Calculated properties

| compound | space group | system | theory | quadrupole coupling eQVzz/h of ²⁷Al [MHz] | net spin on the atom (in its Voronoi cell) [electrons] |
|---|---|---|---|---|---|
| wurtzite AlN | P63mc | B on Al's site next to Y on Al's site, charge +1, spin 1/2, about Cs symmetry, nucleus: Al with 4 N at 1.87 to 1.89 Å, 4.61 Å from the atom with the most spin, mean of 2 alike | PBEsol on HSE06 geometries | -1.48 | 0.005 |
| alpha-Al2O3 | R-3c | C on O's site next to Y on Al's site, charge 0, spin 1, about C1 symmetry, nucleus: Al with 5 O at 1.85 to 2.03 Å and 1 C at 1.93 Å, 1.93 Å from the atom with the most spin | r2SCAN on HSE06 geometries | -11.9 | 0.005 |